Computed values

At the DD-PBE0 on HSE06 geometries level, a W_i center in 4H-silicon carbide [P6_3mc] (4H polytype, charge +1, spin 1/2, about C3v symmetry, nucleus: Si with 4 C at 1.86 to 1.89 Å, 4.93 Å from the atom with the most spin, mean of 3 alike) shows a net unpaired spin inside the atomic Voronoi polyhedron of 0.003 electrons.
At the DFT-HSE06 level, a Zr_i center in silicon-I (charge +2, spin 1, about C3v symmetry, nucleus: Si with 4 Si at 2.35 Å, 6.12 Å from the atom with the most spin, mean of 6 alike) shows a net unpaired spin inside the atomic Voronoi polyhedron of 0.007 electrons, a spin-up minus spin-down s occupation in the atom's PAW sphere of 0.001 electrons and a p contribution to the site's PAW-sphere spin magnetisation of 0.002 electrons.